| compound | symmetry | theory | remark | formation energy referenced to the Pm phases of In5AlP4Sb2 and In5AlAs4Sb2 [meV/atom] |
|---|---|---|---|---|
| monoclinic In5AlAs3PSb2 | Pm, No. 6 | DFT-HSE06 | doubtful: it includes the strain energy of another functional's geometry | 1.012 |